Computed values

PBE0@PBE run on ZnSn5O6, sheet (remark: doubtful) finished: electron affinity = 1.93 eV
DFT (r2SCAN) run on InPb4Te5 in I4/mmm, tetragonal, [100] axis strained uniaxially by -1% (remark: doubtful: the k-mesh, or the interpolation on it, may be too coarse) finished: electronic density of states near the Fermi level (within about 0.2 eV) = 0.144 states/eV per atom
GW (G₀W₀@PBE) run on ZnTe, -0.5% (001) biaxial strain finished: calculated minimum direct band gap = 1.965 eV; vs expt.: unstrained ZnTe (cubic, F-43m): band gap = 2.26 eV (300 K)
DFT-PBEsol run on TiWO5 in Pmn21, orthorhombic, pressurized to 10 GPa finished: volume per atom = 12.4 Å^3/atom